Computed values

* monoclinic Pb3Zn4Se7 (Cm): HSE06 calculated band gap Eg 1.6 eV
* monoclinic Mg4Zn3CdS8 (C2): TM calculated band gap Eg 2.7 eV
* Cd2MgSe2Te (P3m1): LDA electron band mass 0.07 m₀
* monoclinic Pb3Be3S2Se4 (Cm): PBEsol atomic volume 24 Å^3/atom
* triclinic C4H12F4O2S2Ge2 (P-1), at a pressure of 4.5 GPa: rVV10 atomic volume 9 Å^3/atom
* AgBC4P4 (P-43m): PBEsol electron band mass 1.81 m₀
* rhombohedral Mg2In3MnS8 (R-3m), at a pressure of 1 GPa: PBEsol+DMFT largest persistent d-electron local moment in the paramagnet 3.985 μB, instantaneous d-shell moment (maximum over sites) 4.107 μB
* Sn2ZnO3 (P21/m): LDA (remark: doubtful: it includes the strain energy of another functional's geometry) ΔHf -1.4 eV atom⁻¹